First-principles data

DFT (r2SCAN) run on SnAl11Mg17 in Cm finished: computed bandgap = 0.00 eV